Calculated properties

Compound, Space group, System, Functional, Result
CsMnCl3, R3m, "neutral Mn vacancy (site 3 of 3), 30-atom cell, from the pure elements", DFT-PBEsol, energy of formation 2.4 eV
trigonal In2GaP3, No. 156, -, HSE06@PBE, calculated smallest valence-to-conduction band gap at the same k-point 1.323 eV